Crystal & System & Functional & Remark & Result \\
\hline
F on N's site with added H near the interface of Al2O3 on GaN(0001) & 4.7 Å into the GaN from interface 1, the Ga face, (0001), of GaN against Al2O3 & DFT-HSE06 & one site in one model; its depth differs with its charge; not checked against measurements & binding energy with respect to atomic H (positive = exothermic binding), q = +2 → +2 0.09 eV; energy released on binding a free H atom when EF lies at the top of the GaN valence band 2.67 eV \\
N_O-H complex near the a-SiO2/a-InGaZnO4 interface & a-InGaZnO4 side of interface 1, d = 3.0 Å & DFT-HSE06 & one site in one model; includes a wider rearrangement of the stack; an unsure charge correction; its depth differs with its charge; not checked against measurements & binding energy with respect to atomic H (positive = exothermic binding), q = +4 → +4 3.16 eV \\